First-principles data

With DFT-PBEsol, we obtain for a silver atom occupying a nickel lattice site (AgNi) (next to 3 Al, 1 Cu, 3 Ni and 4 Ti) in trigonal Ti2Ni3CuAl2 (P3m1, no. 156) (sublattice concentration 1/12) a substitution energy E_sub of 1.44 eV.
With r2SCAN+SOC, we obtain for a scandium atom occupying a zirconium lattice site (ScZr) (13-fold site) in hexagonal Zr6CoSn2 (P-62m, no. 189) (sublattice concentration 1/18) (remark: doubtful: it includes the strain energy of another functional's geometry) a substitution energy E_sub of -0.02 eV.
Calculations on Pd substituting for Pt in RuPt (C2/m) (1 in 18) with BEEF-vdW (remark: doubtful: it includes the strain energy of another functional's geometry) yield a substitution energy E_sub of 0.08 eV.
Calculations on a lead atom occupying a thallium lattice site (PbTl) in rhombohedral RbTlI2 (R3m, no. 160) (sublattice concentration 1/7) with DFT-HSE06 yield a substitution energy E_sub of 1.83 eV.